DFT results

Compound; Symmetry; Method; Lowest q = 0 optical phonon frequency ν_opt (minus sign if imaginary) [cm-1]
cubic Mg₂NiCu; No. 225; MACE-MPA-0 (machine-learned potential); 106.6